1. Ca2Ir2GaAl (space group C2/c), Ag substituting for Ir, 1 in 8: HSE06 hybrid DFT density of states within about 0.4 eV of the Fermi level 0.367 states/eV per atom
2. monoclinic TaSe4 (space group C2/c), neutral argon in an interstitial position (Ar_{i}), 30-atom cell: OFR2 density of states within about 0.4 eV of the Fermi level 0.245 states/eV per atom
3. hexagonal TiPtGa (space group P63/mmc), substitutional hafnium impurity at the titanium site (Hf_{Ti}), 1 in 12: r2SCAN meta-GGA density of states within about 0.4 eV of the Fermi level 0.616 states/eV per atom
4. hexagonal SrNb6Sn6 (space group P6/mmm), neutral niobium-on-tin antisite (Nb_{Sn}) (site 3 of 3), 26-atom cell: r²SCAN-L density of states within about 0.4 eV of the Fermi level 0.625 states/eV per atom